Simulation summary

| Crystal | Space group | Theory | H_V (empirical estimate) [GPa] | Polycrystalline longitudinal elastic wave velocity v_l [km s⁻¹] | Transverse acoustic velocity v_T in polycrystalline form [km s⁻¹] | Debye temperature (elastic) [K] |
|---|---|---|---|---|---|---|
| SnSi3C4 | P-43m | DFT-LDA | 24.86 | 9.562 | 5.954 | 872.6 |
| InGaAl2Sb4 (indium gallium aluminum antimonide) | I-42m | DFT-LDA | 4.535 | 4.287 | 2.423 | 259.8 |